Computed values

Crystal	System	Functional	Remark	Hirshfeld charge of the Sb atom (in the top atomic layer) [e]	Hirshfeld charge of the Sb atom (in the second atomic layer) [e]	Hirshfeld charge of the Sb atom (in the third atomic layer (between the dimer rows)) [e]	Hirshfeld charge of the Sb atom (in the third atomic layer (under a dimer row)) [e]	Hirshfeld charge of the Sb atom (in the fourth atomic layer (between the dimer rows)) [e]	Hirshfeld charge of the Sb atom (in the fourth atomic layer (under a dimer row)) [e]
−3.0% biaxially strained Si(001)-2×1 with H termination	neutral Sb atom on Si's site, 2.22 nm² cell	r2SCAN+rVV10	a state is metallic, and so sensitive to the k-mesh	0.23	0.13	0.15	0.15	0.15	0.14